{"formula": "La2MoN4", "sg": "P21/c", "xc": "r2SCAN shifted to the HSE06 gap", "onset of direct absorption at 1 per μm [eV]": 2.87, "calculated onset above band gap [eV]": 0.09, "onset of direct absorption at 10 per μm [eV]": 3.37, "direct absorption at 589 nm [per μm]": 0.00, "efficiency of an ideal solar cell 0.5 μm thick by direct absorption [%]": 6.1}